| formula | symmetry | system | method | remark | result |
|---|---|---|---|---|---|
| orthorhombic Ba2Cu3O5 | Cmmm, #65 | - | DFT (PBEsol) | - | DOS within ~0.2 eV of EF 0.331 states/eV per atom; shear modulus (VRH average) 47.04 GPa; E_VRH 122.7 GPa; VRH Poisson's ratio 0.305; longitudinal sound velocity vl (polycrystalline) 5.198 km s⁻¹; isotropic aggregate VS 2.756 km s⁻¹ |
| orthorhombic ordered Ba0.5Ca0.5PtO3 | Amm2, #38 | - | r²SCAN+D3(BJ)-ATM | doubtful | CBM effective mass 1.16 mₑ |
| CsAg2Cl3 | Immm | on the lattice of RbAg2Cl3 | GAM | - | calculated direct gap Eg,dir 2.643 eV |
| orthorhombic Sr2AuSb | Amm2, #38 | - | DFT (PBEsol) | - | atomic volume 30.9 Å³/atom |
| rhombohedral ordered CdS0.25Se0.75 | R3m, #160 | under biaxial strain of +2% in the (0001) plane | hybrid DFT (HSE06) | without LO-TO splitting | top zone-centre optical mode 270 cm^-1 |
| rhombohedral CaLa2ZrO6 | R3, #146 | - | DFT (PBEsol) | - | lowest Γ-point phonon frequency excluding acoustic modes (imaginary reported as negative) 117.0 cm^-1; average electronic part of the relative permittivity 4.571; directionally averaged long-wavelength refractive index 2.138; optical anisotropy Δn (ne − no) -0.062 |
| Ba2BeN2 | I4/mmm | - | DFT (r2SCAN) | - | lowest Γ-point phonon frequency excluding acoustic modes (imaginary reported as negative) 72.68 cm^-1 |
| monoclinic Sr2CaPbTe4 | P2/m, #10 | +1.5% [001] uniaxial strain | BEEF-vdW | - | lowest Γ-point phonon frequency excluding acoustic modes (imaginary reported as negative) 36.88 cm^-1 |
| Pd3In | Pm-3m | -1% uniaxial strain along [001] | DFT (PBEsol) | without LO-TO splitting | top zone-centre optical mode 206 cm^-1 |
| monoclinic BaHfSb2O8 | C2/m, #12 | at the lattice parameters of BaHfAs2O8 | DFT (r2SCAN) | without LO-TO splitting | top zone-centre optical mode 879 cm^-1 |
| tetragonal ScZrN2 | P4/mmm, #123 | -0.5% [110] uniaxial strain | PET-OMAD-S (machine-learned potential) | - | atomic volume 11.4 Å³/atom |
| trigonal ordered Hg0.5Zn0.5S | P3m1, #156 | - | DFT (PBEsol) | - | CBM effective mass 0.06 mₑ |